{"compound": "ThHfSb", "space_group": "#139", "method": "r2SCAN meta-GGA", "net magnetic moment μ [μB per atom]": 0.00}